{"formula": "bare Cu(111)", "case": "reaction Ru(PhEt)(Et-chd) → Ru(Et-chd)* + PhEt* (Ru(PhEt)(Et-chd) = (1-ethyl-1,4-cyclohexadiene)(ethylbenzene)ruthenium) at a full inhibitor layer of butanethiol (bound by BuSH → C4H9S* + ½ H2; 6.1 per nm²), less one molecule per cell,, 1.48 nm² cell, gas at 10 Pa", "xc": "transition-state theory on r²SCAN+rVV10", "remark": "not checked against measurements; a surface atom is drawn up, over an unknown barrier; from a constrained structure, not a true saddle; the inhibitors move aside, over an unknown barrier; with estimated vibrations", "log10 of the attempt frequency for reaction from the adsorbed state in s⁻¹ at 250 °C": 14.0, "lg(k/s⁻¹) for the reaction starting from the adsorbed state, 250 °C": -21.9}